{"compound": "TlGaAl2Cl8", "space_group": "P-3m1", "method": "r2SCAN+rVV10", "effective mass of electrons [m₀]": 0.89}
{"compound": "RbAg2PS4", "space_group": "I-42m", "method": "DFT-r2SCAN", "effective mass of electrons [m₀]": 0.27}
{"compound": "PbEu2SnTe4", "space_group": "P4/mmm", "method": "r2SCAN+rVV10", "effective mass of electrons [m₀]": 0.28}
{"compound": "RbBa3BiO6", "space_group": "R-3c", "method": "DFT-r2SCAN", "effective mass of electrons [m₀]": 0.56}
{"compound": "Ga2SnTe4", "space_group": "Cccm", "method": "r2SCAN+rVV10", "effective mass of electrons [m₀]": 0.20}
{"compound": "LiCd2InSe4", "space_group": "Cm", "method": "r2SCAN+rVV10", "effective mass of electrons [m₀]": 0.17}
{"compound": "MgPd3O6", "space_group": "Cmmm", "method": "DFT-r2SCAN", "effective mass of electrons [m₀]": 1.80}
{"compound": "Sr2CeThAs4", "space_group": "P2/m", "method": "r2SCAN+rVV10", "effective mass of electrons [m₀]": 38.00}